DFT results

unsupported 6-cation-layer HfO2 (110) slab cleaved from the tetragonal P42/nmc phase, indices based on a 3.6 × 3.6 × 5.2 Å unit cell, +3% in-plane biaxial strain, no adsorbates, symmetry imposed by r2SCAN on r2SCAN+rVV10 geometries (remark: not checked against measurements; keeps its phase only while its symmetry is held) → E_surf (mean of both faces, relative to the equally strained crystal) 2.20 J/m2, energy above the unstrained bulk P21/c phase 839.4 meV per cation, absolute electrostatic potential energy difference between the vacuum regions on either side of the slab 0.00 eV